Simulation summary

* zirconium monogermanide (#63): r2SCAN shortest Ge–Ge distance 2.63 Å, NN Zr–Ge separation 2.74 Å
* Nb₆NiSn₂ (#189): r2SCAN NN Nb–Ni separation 2.49 Å, NN Nb–Sn separation 2.87 Å
* Rb₄HgBr₆ (#167): r²SCAN+rVV10 NN Hg–Br separation 2.85 Å, NN Rb–Br separation 3.35 Å
* Ca2Rh5B4 (Fmmm): r2SCAN NN Rh–B separation 2.10 Å, NN Ca–B separation 2.99 Å
* BaAu₂Sn₄ (#136): r2SCAN NN Au–Sn separation 2.84 Å, NN Ba–Au separation 3.57 Å
* Hg3Te3SO12 (P-1): r²SCAN+rVV10 NN S–O separation 1.48 Å, NN Te–O separation 1.86 Å, NN Hg–O separation 2.09 Å
* Ba3GeO5 (I4/mcm): r2SCAN NN Ge–O separation 1.76 Å, NN Ba–O separation 2.64 Å
* Rb₂TaCl₆ (#139): r²SCAN+rVV10 NN Ta–Cl separation 2.37 Å, NN Rb–Cl separation 3.48 Å
* Ag₂AuAlF₆ (#12): r2SCAN NN Al–F separation 1.79 Å, NN Au–F separation 2.03 Å, NN Ag–F separation 2.31 Å
* Hf₂Te₃ (#2): r²SCAN+rVV10 NN Hf–Te separation 2.79 Å
* AuZnSn₂ (#160): r2SCAN NN Au–Zn separation 2.59 Å, NN Zn–Sn separation 2.80 Å, NN Au–Sn separation 2.83 Å
* ScHfAu2Ga2 (P-6m2): r2SCAN NN Au–Ga separation 2.55 Å, NN Hf–Ga separation 2.88 Å, NN Sc–Au separation 2.94 Å
* CaNiO(AsO₄) (#19): r²SCAN+U NN As–O separation 1.68 Å, NN Ni–O separation 1.83 Å, NN Ca–O separation 2.29 Å
* Y₄AuZn₂Al (#166): r2SCAN NN Y–Au separation 3.05 Å, NN Y–Zn separation 3.05 Å, NN Y–Al separation 3.12 Å
* Sr₂CrO₄ (#33): r²SCAN+U NN Cr–O separation 1.76 Å, NN Sr–O separation 2.40 Å
* La2PdO4 (P4/ncc): r2SCAN NN Pd–O separation 2.05 Å, NN La–O separation 2.42 Å